Computed values

According to r²SCAN-D4//ωB97X-D3(BJ), the gas-phase dissociative electron attachment e⁻ + AuCl(PMe3) → Au(PMe3)⁻ (as loosely held pieces) + Cl (remark: not checked against measurements) has a 0 K thermochemical threshold energy of 3.64 eV.
At the PBE0-D3(BJ)//ωB97X-D3(BJ) level, the gas-phase dissociative ionization e⁻ + B(NHMe)3 → B(NHMe)2 + NHMe⁺ (rearranged) + 2 e⁻ (remark: not checked against measurements) shows a 0 K thermochemical threshold energy of 10.97 eV.
According to B2GP-PLYP-D3(BJ)//ωB97X-D3(BJ), the gas-phase dissociative electron attachment e⁻ + AuI2 → AuI + I⁻ (remark: not checked against measurements; includes a large, rough spin-orbit shift) has a 0 K thermochemical threshold energy of -0.95 eV.
At the CCSD(T)//ωB97X-D3(BJ) level, the gas-phase dissociative electron attachment e⁻ + SOBr2 → SBr2⁻ + O (remark: not checked against measurements) shows a 0 K thermochemical threshold energy of 1.95 eV.
At the CCSD(T)//ωB97X-D3(BJ) level, electron-impact dissociative attachment of GeCl2I2 gas forming GeClI2 and Cl⁻ (remark: not checked against measurements) shows a 0 K thermochemical threshold energy of 0.08 eV.
At the r²SCAN-D4//ωB97X-D3(BJ) level, the gas-phase dissociative ionization e⁻ + NEtMe → C2H5⁺ + NMe + 2 e⁻ (parent molecule: ethylmethylaminyl radical) (remark: not checked against measurements) shows a 0 K thermochemical threshold energy of 11.16 eV.
At the B2GP-PLYP-D3(BJ)//ωB97X-D3(BJ) level, the WCl + H⁺ + 2e⁻ channel in the electron ionization of gas-phase WHCl (remark: not checked against measurements) shows a 0 K thermochemical threshold energy of 16.54 eV.
According to CCSD(T)//ωB97X-D3(BJ), the electron-induced heterolytic cleavage RhCl2Br → RhCl2⁺ + Br⁻ in the gas phase (remark: not checked against measurements; a ground state's spin is unsure) has a 0 K thermochemical threshold energy of 8.51 eV.
At the ωB97M-V//ωB97X-D3(BJ) level, the gas-phase dissociative ionization e⁻ + BH2(vinyl) → BH(vinyl) + H⁺ + 2 e⁻ (remark: not checked against measurements) shows a 0 K thermochemical threshold energy of 17.82 eV.
At the ωB97M-V//ωB97X-D3(BJ) level, the gas-phase dissociative electron attachment e⁻ + AlH(CF3) → AlH⁻ + CF3 (remark: not checked against measurements) shows a 0 K thermochemical threshold energy of 1.75 eV.
At the CCSD(T)//ωB97X-D3(BJ) level, the gas-phase ion-pair formation e⁻ + TiF2(NH3) → TiF2⁻ + NH3⁺ + e⁻ (remark: not checked against measurements) shows a 0 K thermochemical threshold energy of 10.29 eV.
At the B2GP-PLYP-D3(BJ)//ωB97X-D3(BJ) level, the gas-phase dissociative electron attachment e⁻ + RuO3F2 → RuO2F2⁻ + O (remark: not checked against measurements) shows a 0 K thermochemical threshold energy of -2.09 eV.
According to CCSD(T)//ωB97X-D3(BJ), the gas-phase DEA reaction SnHI2 + e⁻ → SnI2⁻ + H (remark: not checked against measurements) has a 0 K thermochemical threshold energy of -0.72 eV.
At the CCSD(T)//ωB97X-D3(BJ) level, the Te(NCO) + Cl⁺ + 2e⁻ channel in the electron ionization of gas-phase TeCl(NCO) (remark: not checked against measurements) shows a 0 K thermochemical threshold energy of 15.44 eV.
According to ωB97M-V//ωB97X-D3(BJ), the SnBr2 + H⁺ + 2e⁻ channel in the electron ionization of gas-phase SnHBr2 (remark: not checked against measurements) has a 0 K thermochemical threshold energy of 14.57 eV.
According to r²SCAN-D4//ωB97X-D3(BJ), the gas-phase DEA reaction GeFBr3 + e⁻ → GeBr3⁻ + F (remark: not checked against measurements) has a 0 K thermochemical threshold energy of 1.13 eV.